Computed values

1. diamond (100) surface, initially bare with (2×1) symmetric dimers, with 7.9 × 10¹⁴ Cl atoms/cm² adsorbed, reaction HCl(g) → Cl(surface) + 1/2 H2(g), 1.01 nm² surface cell: HSE06//r2SCAN+rVV10 (remark: r2SCAN+rVV10 missed its lab check on metals; r2SCAN+rVV10's magnetism here may be an artefact) integral reaction energy at this coverage, averaged from zero coverage -0.95 eV